Computed values

Formula  Symmetry  System  lab value  Method  Result
WSb₂O₆  C2/m, #12  -  WSb2O6 (tungstibite, P21212): density = 6.9 g/cm³ (single crystal)  r2SCAN+rVV10  crystal density 6.92 g/cm³; signed distance to the hull of all other phases (positive above) 114 meV/atom; cohesion energy 5.19 eV per atom
TiBa₄N₄  P1̄, #2  -  -  r²SCAN  volume 21.2 Å³/atom
Hf₃SiO₈  P4̄3m, #215  -  -  r2SCAN+rVV10  crystal density 9.26 g/cm³; signed distance to the hull of all other phases (positive above) 59 meV/atom; cohesion energy 7.60 eV per atom
Ni₃NaO₅  P2₁/m, #11  -  -  r²SCAN  maximum local moment m_max 0.84 Bohr magnetons; Js 0.00 T; energy of the lowest non-ferromagnetic order relative to the ferromagnetic state -19 meV per magnetic atom
Zr₇GeO₁₆  P1, #1  (0 1 1̄) face  -  r²SCAN  γ_surf 1.26 J/m²
Zn₂CdMgSe₄  I4̄2m, #121  interstitial aluminum  -  r2SCAN+rVV10, against HSE06's band edges  defect donor level below the conduction band edge 0.21 eV; depth of the defect's deepest level from the nearer band edge 0.82 eV
Pt₂MnTa  I4/mmm, #139  (1 0 2) face  -  r²SCAN  γ_surf 2.35 J/m²
ordered ZnSe₀.₇₅S₀.₂₅  P4̄3m, #215  -  -  r²SCAN  bulk modulus B 68 GPa